Calculated properties

Task: estimate the DFT-PBEsol result for a (110) slab of Ni2AgCu5 [Pmm2] (10.4-Å-thick slab).
Answer: density of states within about 0.2 eV of the Fermi level 0.583 states/eV per atom

Task: estimate the hybrid DFT (HSE06) result for a (010) slab of TaMoN [Cm] (7.3-Å-thick slab).
Answer: density of states within about 0.2 eV of the Fermi level 0.413 states/eV per atom

Task: estimate the vdW-DF3-opt2 result for a (100) slab of Sr2Pt2In [C2/c] (19.9-Å-thick slab).
Answer: density of states within about 0.2 eV of the Fermi level 0.475 states/eV per atom

Q: What does hybrid DFT (HSE06) give for Mg2Hf2Pt3 [R-3m]?
A: The density of states within about 0.2 eV of the Fermi level is 0.312 states/eV per atom.

Q: What does v2-sregTM give for a (101) slab of Sr2Ag [I4/mcm] (10.5-Å-thick slab)?
A: The density of states within about 0.2 eV of the Fermi level is 0.907 states/eV per atom.

Q: What does hybrid DFT (HSE06) give for a (110)-cut slab of InGaBi2 (thickness t ≈ 13 Å (ordered-cell indices)) (remark: doubtful)?
A: The density of states within about 0.2 eV of the Fermi level is 0.335 states/eV per atom.

Task: estimate the r²SCAN+SOC result for TaWGe [P-62m].
Answer: density of states within about 0.2 eV of the Fermi level 0.314 states/eV per atom

Q: What does DFT-PBEsol give for a (100)-cut slab of BaAg2Ge2 (thickness of about 9 Å, with substitution of the outermost Ag by Cu)?
A: The density of states within about 0.2 eV of the Fermi level is 0.467 states/eV per atom.

Task: estimate the DFT (r2SCAN) result for a (110) slab of Ta2WCu [P4/mmm] (9.2-Å-thick slab).
Answer: density of states within about 0.2 eV of the Fermi level 0.776 states/eV per atom

Q: What does r²SCAN+D3(BJ) give for an ultrathin sheet of WMo3ReS10 [Cm] (1L nanosheet)?
A: The density of states within about 0.2 eV of the Fermi level is 0.247 states/eV per atom.

Task: estimate the DFT-PBEsol result for a (001) slab of LaZrAs [P4/nmm] (8.2-Å-thick slab).
Answer: density of states within about 0.2 eV of the Fermi level 1.391 states/eV per atom

Q: What does DFT (r2SCAN) give for Mg4Pt5Cu [P4/mmm]?
A: The density of states within about 0.2 eV of the Fermi level is 0.246 states/eV per atom.

Task: estimate the hybrid DFT (HSE06) result for a (100)-cut slab of TaNb8 (thickness of about 10 Å, with substitution of the outermost Nb by Hf).
Answer: density of states within about 0.2 eV of the Fermi level 1.020 states/eV per atom

Task: estimate the r²SCAN+rVV10 result for IrNiCu2 [P4mm].
Answer: density of states within about 0.2 eV of the Fermi level 0.985 states/eV per atom and mean Fermi velocity 2.907 10⁵ m/s

Q: What does WC give for a (100) slab of TiAl2 [Pmmn] (7.7-Å-thick slab)?
A: The density of states within about 0.2 eV of the Fermi level is 0.902 states/eV per atom.

Task: estimate the DFT-PBEsol result for the (110) surface of Ca2ZnGa6 [C2/m] (15.1 Å film).
Answer: density of states within about 0.2 eV of the Fermi level 0.369 states/eV per atom

Task: estimate the vdW-DF2 result for a (110) slab of Ti3Ru2Pt [P4/mmm] (4.4-Å-thick slab) (remark: doubtful).
Answer: density of states within about 0.2 eV of the Fermi level 0.873 states/eV per atom

Q: What does rev-vdW-DF2 give for Ti4Mo [P2_1/m]?
A: The density of states within about 0.2 eV of the Fermi level is 1.366 states/eV per atom.

Task: estimate the DFT-PBEsol result for a (001) slab of YCu4 [I4/mmm] (6.7-Å-thick slab).
Answer: density of states within about 0.2 eV of the Fermi level 0.428 states/eV per atom

Task: estimate the DFT-PBEsol result for the (100) surface of Fe2RhAu [I4/mmm] (3.8 Å film).
Answer: density of states within about 0.2 eV of the Fermi level 1.050 states/eV per atom, spin polarisation near the Fermi level -47.01 % and largest spin moment on one atom 2.956 μB

Task: estimate the HSE12s result for a (110) slab of TaMo8 [I4/mmm] (13.3-Å-thick slab).
Answer: density of states within about 0.2 eV of the Fermi level 0.542 states/eV per atom

Task: estimate the DFT (r2SCAN) result for the (111) surface of Cs2WBr6 [Fm-3m] (18.3 Å film).
Answer: density of states within about 0.2 eV of the Fermi level 1.432 states/eV per atom

Q: What does DFT (r2SCAN) give for a (010) slab of BaAg5Zn2 [Immm] (7.6-Å-thick slab) (remark: doubtful)?
A: The density of states within about 0.2 eV of the Fermi level is 0.487 states/eV per atom.

Task: estimate the DFT (LDA) result for the (010) surface of La2AlSi [Amm2] (11.2 Å film).
Answer: density of states within about 0.2 eV of the Fermi level 1.016 states/eV per atom

Task: estimate the HSEsol+SOC result for the (001) surface of PdHg [P213] (7.8 Å film).
Answer: density of states within about 0.2 eV of the Fermi level 0.287 states/eV per atom

Task: estimate the HSEsol result for a (10-10) slab of Ti2TaZn6 [P6/mmm] (12.6-Å-thick slab).
Answer: density of states within about 0.2 eV of the Fermi level 0.581 states/eV per atom

Q: What does hybrid DFT (HSE06) give for the (11-20) surface of BaPt2In [P63/mmc] (11.6 Å film) (remark: doubtful)?
A: The density of states within about 0.2 eV of the Fermi level is 0.466 states/eV per atom.

Task: estimate the hybrid DFT (HSE06) result for a (110) slab of WIr3Co2 [C2/m] (5.1-Å-thick slab).
Answer: density of states within about 0.2 eV of the Fermi level 0.459 states/eV per atom, spin polarisation near the Fermi level -0.80 % and largest spin moment on one atom 2.474 μB

Task: estimate the optPBE-vdW result for a (11-20) slab of YScAsTe [R3m] (4.0-Å-thick slab).
Answer: density of states within about 0.2 eV of the Fermi level 0.753 states/eV per atom

Q: What does r²SCAN+rVV10 give for the (100) surface of YCoSn [Pnma] (10.8 Å film)?
A: The density of states within about 0.2 eV of the Fermi level is 0.680 states/eV per atom.

Task: estimate the DFT (r2SCAN) result for a (10-10) slab of Au5Cu [P-62m] (4.2-Å-thick slab).
Answer: density of states within about 0.2 eV of the Fermi level 0.230 states/eV per atom

Task: estimate the hybrid DFT (HSE06) result for a (010) slab of Ca3Ga4Al2 [C2/m] (8.8-Å-thick slab).
Answer: density of states within about 0.2 eV of the Fermi level 0.453 states/eV per atom